Calculated properties

Task: estimate the HSE06-D3//r2SCAN+rVV10 result for HfCp2Cl2 adsorbed on α-cristobalite SiO2(101) with 2.4 OSiMe3 and 2.4 OH per nm² (coverage 0.61 × 10¹⁴ cm⁻², molecular state) (remark: not checked against measurements; distant slab atoms move, so it may depend on the cell's size; one of several forms of this termination).
Answer: adsorption energy (negative if bound) -0.69 eV